Computed values

Compound  Space group  Theory  Volume [Å³/atom]
PtPdSi  F-43m, No. 216  DFT-PBE  16